Calculated properties

## α-P$_{2}$Zn$_{3}$
r²SCAN+rVV10 results
E$_{form}$: -0.26 eV atom⁻¹
observed: formation enthalpy = -165.3 kJ/mol (298 K)

## Tl2Cd2(SO4)3 (P213)
r²SCANh results
E$_{form}$: -1.50 eV atom⁻¹